Computed values

gaseous BHCl2, name: dichloroborane by PBE0-D3(BJ)//ωB97X-D3(BJ) (remark: not checked against measurements) -> adiabatic electron affinity 0.33 eV, anion vertical detachment energy 1.32 eV
gaseous Si(GeH3)Cl2, name: dichloro(germyl)silicon by ωB97M-V//ωB97X-D3(BJ) (remark: not checked against measurements) -> adiabatic electron affinity 2.63 eV